α-cristobalite SiO2(101) with 4.9 Q³ silanols/nm², N atom (in C3H9AlNO; bonded to 2 H and Al; accepting an H bond from O) of the adsorbed product of the step O-AlMe(OiPr)* + NH3 → O-Al(NH2)(OiPr)* + CH4 (earlier: AlMe2(OiPr) monomer binds at O-H and loses Me as CH4), surface concentration Γ = 0.61 nm⁻² by r2SCAN ΔSCF on r2SCAN+rVV10 geometries (remark: not checked against measurements; the product may have lower forms) -> core-level N 1s binding-energy shift (relative to N bonded to 3 H in gaseous NH3) -1.51 eV, initial-state part of the N 1s shift (relative to N bonded to 3 H in gaseous NH3) 0.28 eV, final-state (screening) part of the N 1s shift (relative to N bonded to 3 H in gaseous NH3) -1.79 eV